According to PET-OMat-S (machine-learned potential), orthorhombic Ga3Al2AsBi4 (Imm2, no. 44) has a minimum optical phonon frequency ω_min at the Γ point (imaginary modes negative) of 30.86 cm⁻¹.